DFT (PBEsol) gives a Cd atom occupying a Ni lattice site in MnP-type nickel monosilicide (Pnma) (remark: not checked against measurements) a P_min, lowest principal value of the elastic dipole tensor Pij (P > 0 for expansion) of 11.8 eV, an intermediate eigenvalue of the elastic dipole tensor (positive for lattice expansion) of 15.8 eV and a P1 (elastic dipole principal values ordered P1 ≥ P2 ≥ P3, positive for dilatation of the crystal) of 15.8 eV.
r2SCAN meta-GGA predicts that a Rh atom occupying a Zr lattice site in m-zirconia (in its lowest form at each charge) (remark: not checked against measurements) has a lowest principal value of the force dipole tensor at defect charge q = -3, Fermi level at the top of the valence band (positive when it dilates the crystal) of -1.4 eV, a second-largest principal value of the elastic dipole tensor Pij at q = -3 with the Fermi level at the valence band edge (positive sign for expansion) of 10.2 eV and a most positive principal value of the elastic dipole tensor for charge state -3, Fermi level pinned at the VBM (positive for an expansive defect) of 16.9 eV.
DD-r²SCAN predicts that a Mo interstitial in monoclinic hafnium oxide (P2₁/c) (in its lowest form at each charge) (remark: the supercell may bias an open shell's anisotropy; not checked against measurements) has a lowest principal value of the force dipole tensor at defect charge q = +1, Fermi level at the top of the valence band (positive when it dilates the crystal) of 13.1 eV, a second-largest principal value of the elastic dipole tensor Pij at q = +1 with the Fermi level at the valence band edge (positive sign for expansion) of 16.9 eV and a most positive principal value of the elastic dipole tensor for charge state +1, Fermi level pinned at the VBM (positive for an expansive defect) of 26.9 eV.
HSE06 hybrid DFT predicts that a Cd atom occupying a Si lattice site in beta-silicon nitride (in its lowest form at each charge) (remark: the supercell may bias an open shell's anisotropy; not checked against measurements) has a lowest principal value of the force dipole tensor at defect charge q = -1, Fermi level at the top of the valence band (positive when it dilates the crystal) of 19.2 eV, a second-largest principal value of the elastic dipole tensor Pij at q = -1 with the Fermi level at the valence band edge (positive sign for expansion) of 25.7 eV and a most positive principal value of the elastic dipole tensor for charge state -1, Fermi level pinned at the VBM (positive for an expansive defect) of 30.3 eV.